Computed values

| Formula | Space group | Theory | Remark | Result | experiment |
|---|---|---|---|---|---|
| hexagonal Sc4GeC2Sb | P-6m2, #187 | r2SCAN | - | ΔEf -0.81 eV/atom | - |
| cubic Y2ZnAl | Fm-3m, #225 | r2SCAN | - | ε2^inter(3 eV) 17; ε2^inter(5 eV) 4.2 | - |
| tetragonal Ca2CuAu3Sn4 | P-4m2, #115 | r2SCAN | - | wavelength of the dip in reflectivity 600 nm; reflectance at the dip 43 % | - |
| monoclinic Rh6Ir2Pt | C2/m, #12 | r2SCAN | - | Drude plasma energy ħΩ_p 7.27 eV; root mean square (RMS) electron velocity on the Fermi surface 4.89 ×10⁵ m/s; interconnect figure of merit ρλ 4.90 ×10⁻¹⁶ Ω m²; lowest Drude plasma frequency 7.17 eV; Drude plasma energy (maximum over directions) 7.42 eV; product of bulk resistivity and mean free path (ρ0λ) along the optimal axis 4.73 ×10⁻¹⁶ Ω m² | - |
| cubic ScNiIrIn | F-43m, #216 | r2SCAN | metallic, and in good metals electrons carry most of the heat | ratio of bulk to shear moduli (K/G) 5.78; speed of sound (longitudinal) 4.30 km s⁻¹; transverse sound velocity 1.61 km s⁻¹; Debye-averaged speed of sound 1.83 km s⁻¹; T_Debye 216 K; minimum lattice thermal conductivity κ_min 0.66 W m⁻¹ K⁻¹ | - |
| cubic Fe15Si | Pm-3m, #221 | r2SCAN | - | ε2^inter(0.5 eV) 103; ε2^inter(0.75 eV) 53; ε2^inter(1 eV) 34; ε2^inter(1.25 eV) 24; ε2^inter(1.5 eV) 20; ε2^inter(2 eV) 18 | - |
| triclinic C3H4BN2Cl3 | P-1, #2 | r2SCAN+rVV10 | - | ratio of bulk to shear moduli (K/G) 1.92; speed of sound (longitudinal) 3.64 km s⁻¹; transverse sound velocity 2.02 km s⁻¹; Debye-averaged speed of sound 2.25 km s⁻¹; T_Debye 284 K; minimum lattice thermal conductivity κ_min 0.77 W m⁻¹ K⁻¹ | - |
| Na2HfTe3O12 | R-3m | r2SCAN | - | Hf NQCC (absolute value) 716 MHz; highest ν_NQR(Hf) 153 MHz; EFG Vzz (Te) -16.2 ×10²¹ V/m²; η of the EFG at Te 0.38 | - |
| tetragonal Pd7Ge2Sb | I4/mmm, #139 | r2SCAN | - | first-neighbor distance r(Pd–Ge) 2.48 angstrom; first-neighbor distance r(Pd–Sb) 2.85 angstrom | - |
| cubic CuAl | P2_13, #198 | r2SCAN | - | mean Cu Bader volume 18.2 Å3; mean Al Bader volume 8.5 Å3 | - |
| cubic Ra2ScReO6 | Fm-3m, #225 | r2SCAN | - | V/N 14.1 Å^3/atom | - |
| tetragonal Rb2Yb2SbAs | P4mm, #99 | r2SCAN+rVV10 | - | average electron effective mass 0.78 m_0 | - |
| monoclinic Bi2(AsO5)(OH) | Cm, #8 | r2SCAN with spin–orbit coupling | - | spin splitting of the valence band 14 meV; spin-splitting coefficient αVB 0.29 eV Å; CB spin splitting 37 meV; spin-splitting strength α in the conduction band 0.61 eV Å | - |
| rhombohedral RbLiB2Cl8 | R-3, #148 | r2SCAN | - | ΔEf -1.48 eV/atom | - |
| monoclinic Nb2NiSe4S2 | C2/m, #12 | r2SCAN+rVV10 | - | N(EF) 0.19 per eV per atom | - |
| CsRbPuO3 | C2/c | r2SCAN+U | - | EFG Vzz (Cs) 13.0 ×10²¹ V/m²; η of the EFG at Cs 0.16; Cs NQCC (absolute value) 1.08 MHz; highest ν_NQR(Cs) 0.231 MHz; EFG Vzz (Rb) -5.66 ×10²¹ V/m²; η of the EFG at Rb 0.05 | - |
| cubic TiFe3C | Pm-3m, #221 | r2SCAN | - | unscreened Drude plasma frequency ħω_p 2.97 eV; position of the lowest plasmon resonance 12.42 eV; αs (opaque sample) 47 %; VLT (10 nm film) 18 %; avg. Im ε_inter for λ from 800 to 2500 nm 23 | - |
| cubic SrPdSi | P2_13, #198 | r2SCAN | - | wavelength of the dip in reflectivity 720 nm; reflectance at the dip 47 % | - |
| hexagonal HfZrAsP | P6_3mc, #186 | r2SCAN | - | EFG Vzz (Hf) -7.42 ×10²¹ V/m²; η of the EFG at Hf 0.00; Hf NQCC (absolute value) 604 MHz; highest ν_NQR(Hf) 130 MHz; EFG Vzz (Zr) -2.81 ×10²¹ V/m²; η of the EFG at Zr 0.00 | - |
| orthorhombic CoPt | Cmcm, #63 | r2SCAN | - | total magnetic moment per atom 1.25 μ_B/atom | CoPt (tetragonal, P4/mmm): saturation moment per atom = 1.18 μB (low temperature) |
| rhombohedral KNa3FeH6 | R-3m, #166 | r2SCAN | - | mh* (∥ c) 4.6 m_0 | - |
| trigonal CsHoMgCl6 | P312, #149 | r2SCAN+rVV10 | - | Mg NQCC (absolute value) 0.642 MHz; highest ν_NQR(Mg) 0.193 MHz; EFG Vzz (Cl) -4.08 ×10²¹ V/m²; η of the EFG at Cl 0.46; Cl NQCC (absolute value) 8.06 MHz; highest ν_NQR(Cl) 4.17 MHz | - |
| hexagonal Gd3Ni13B2 | P6/mmm, #191 | r2SCAN | - | EFG Vzz (B) -0.60 ×10²¹ V/m²; η of the EFG at B 0.00; B NQCC (absolute value) 0.585 MHz; highest ν_NQR(B) 0.293 MHz | - |
| monoclinic FrHo5S8 | C2/m, #12 | r2SCAN+rVV10 | - | electron density-of-states effective mass 0.85 m_0; 300 K effective density of conduction-band states NC 2e+19 cm^-3; energy separation to the next conduction band 0.43 eV; hole eff. mass 1.3 m_0; density-of-states mass md* for holes 2.1 m_0; valence band effective density of states Nv at 300 K 7.8e+19 cm^-3 | - |